| Formula | Symmetry | Method | Net magnetic moment [μB per atom] |
|---|---|---|---|
| monoclinic UCu₂K₂S₄ | C2/m, No. 12 | DFT (r2SCAN) | 0.00 |